DFT results

## PtGeS3 (Pmma)
derived from a calculation of effective masses (r²SCAN on HSE06+D3's structure, without spin-orbit coupling) results
hole mass in the lightest direction within the layers in r2SCAN: 0.33 mₑ
ratio of the heaviest to the lightest hole mass within the layers in r2SCAN: 4.0